Simulation summary

[r²SCAN+U] Mg3Ni5O8 (space group R-3m), at 300 K: frequency at which the normalised accumulated lattice thermal conductivity reaches 50% = 91 cm-1, frequency at which the normalised accumulated lattice thermal conductivity reaches 90% = 247 cm-1
[r²SCAN+U] Mn(SeO₃)₂ (space group P2₁/c, No. 14), 300 K: frequency at which the normalised accumulated lattice thermal conductivity reaches 50% = 54 cm-1, frequency at which the normalised accumulated lattice thermal conductivity reaches 90% = 133 cm-1
[r²SCAN+rVV10] Ca2ZnBiAs (space group P21/m), at 300 K: frequency at which the normalised accumulated lattice thermal conductivity reaches 50% = 29 cm-1, frequency at which the normalised accumulated lattice thermal conductivity reaches 90% = 95 cm-1
[r²SCAN+U] CrSnMoO₆ (space group P4₂nm, No. 102), 300 K: frequency at which the normalised accumulated lattice thermal conductivity reaches 50% = 83 cm-1, frequency at which the normalised accumulated lattice thermal conductivity reaches 90% = 204 cm-1
[r²SCAN+U] MgVO3 (space group Cmcm), at 300 K: frequency at which the normalised accumulated lattice thermal conductivity reaches 50% = 72 cm-1, frequency at which the normalised accumulated lattice thermal conductivity reaches 90% = 350 cm-1
[r2SCAN] CaAs2O6 (space group P63/mcm), at 600 K: frequency at which the normalised accumulated lattice thermal conductivity reaches 50% = 98 cm-1, frequency at which the normalised accumulated lattice thermal conductivity reaches 90% = 351 cm-1
[r2SCAN] NaLi₂AsO₄ (space group Pmn2₁, No. 31), 300 K: frequency at which the normalised accumulated lattice thermal conductivity reaches 50% = 66 cm-1, frequency at which the normalised accumulated lattice thermal conductivity reaches 90% = 224 cm-1
[r²SCAN+U] Ba2LaFeO6 (space group Fm-3m), at 300 K: frequency at which the normalised accumulated lattice thermal conductivity reaches 50% = 96 cm-1, frequency at which the normalised accumulated lattice thermal conductivity reaches 90% = 355 cm-1